Calculated properties

BEEF-vdW gives Ti4Pt3NiGe4 (P-4m2) a computed widest DOS gap near the Fermi level E_F of 0.686 eV and a computed E_gap (HOMO-LUMO) of 0.686 eV.
DFT-PBEsol predicts that Au substituting for Cd in CdInPS (R3m) (1 in 7) has a computed widest DOS gap near the Fermi level E_F of 0.556 eV and a computed E_gap (HOMO-LUMO) of 0.000 eV.